First-principles data

Formula & Space group & Functional & Remark & Average DOS within approximately ±0.2 eV of the Fermi level [states/eV per atom] \\
\hline
InGa$_2$Sb$_2$Bi & P3m1, no. 156 & LAK & doubtful & 0.013 \\